DFT results

Compound  Symmetry  Case  Method  Remark  Result  measured
SiC  P-6m2  (11-20) surface, 9.3 Å film  HSE03  -  calculated E<sub>g</sub> (direct) 1.489 eV  bulk SiC (cubic, F-43m): smallest direct gap 6.0 eV (300 K)
boron nitride (BN)  P-6m2  -  rev-vdW-DF2  -  E<sub>f</sub> -1.36 eV per atom  BN (phase not stated): formation enthalpy -254.4 kJ/mol (298 K)
VSn<sub>4</sub>S<sub>5</sub>Se<sub>5</sub>  Cm  -  r²SCAN  doubtful: it includes the strain energy of another functional's geometry  E<sub>f</sub> -0.51 eV per atom  -
Ti2Sb  I4/mmm  (001) surface, 22.2 Å film  PET-OMat-S (machine-learned potential)  -  surface energy σ 0.79 J/m2  -
zinc-blende ZnS(110) surface  -  15.1 Å thick film  GGA-PBEsol  -  surface energy σ 0.53 J/m2  -
CsCNS  -  slab model of the (100) surface, ~8 Å thick, outermost S replaced by Te  HSE06@PBE  -  valence band maximum below the vacuum level 5.69 eV  -
titanium orthosilicate (TiSiO<sub>4</sub>)  Pmn2<sub>1</sub>  arsenic on the oxygen site (next to 1 Si and 2 Ti), dopant: As, 6.25%  GGA-PBE  doubtful: the moment doesn't fit the electron count, so bands are partly filled on this k-mesh  calculated largest E<sub>g</sub> near the Fermi energy 0.278 eV; calculated HOMO-LUMO gap 0.000 eV  -
Hf<sub>2</sub>SSe<sub>2</sub>Te  P3m1  -  RPBE  doubtful  electronic density of states near the Fermi level (within about 0.4 eV) 0.138 states/eV per atom  -
rock-salt hafnium(IV) carbide  -  -  WC  doubtful: it includes the strain energy of another functional's geometry  E<sub>f</sub> -1.03 eV per atom  formation enthalpy -218.8 kJ/mol
Hf<sub>2</sub>TiVO<sub>8</sub>  Cm  -  r²SCAN  doubtful  hole effective mass (harmonic mean over directions) 6.732 m0  -
WGeSi  I4mm  -  GGA-PBEsol  -  E<sub>f</sub> -0.21 eV per atom  -
Sn3Ge5  P3m1  neutral Sn-on-Ge antisite (site 3 of 5), 32-atom cell  GGA-PBE  -  mean outward displacement of first-shell atoms from the defect site 0.114 Å; largest host-atom relaxation distance 0.176 Å  -